reaction Rh(Me-amd)(CO)2* → Rh(Me-amd)(CO)* + CO* on Rh(111) precovered with 10.2 H per nm², 1.57 nm² cell, Me-amd: N,N'-dimethylacetamidinate
functional: RPBE//rev-vdW-DF2
energy of the transition state relative to the gas-phase reactant: -0.48 eV
energy of the transition state less that on the clean surface, both relative to the gas: 0.10 eV